Task: estimate the HSE06+D3(BJ) result for ordered SiS<sub>0.5</sub>Te<sub>1.5</sub> (Cm).
Answer: calculated band-gap energy 1.1 eV